DFT results

Σ3 (111)[1-10] symmetric tilt grain boundary in CsCl-type NiAl, pulled along its normal at 0 K with the lateral lattice held, 32-site bicrystal 4.0 Å across at its narrowest with boundaries 14 Å apart | RPBE (remark: not checked against measurements) | change in the ideal tensile strength from the perfect crystal's (that being pulled the same way in its smallest cell) -12.5 %